Crystal & Case & Functional & Binding energy (positive if they attract) (Al_Hf(-1) + Ca_Hf(-2) → Al_Hf–Ca_Hf(-3)) [eV] \\
\hline
monoclinic HfO2 & Al_Hf–Ca_Hf center & HSE06 & -0.02 \\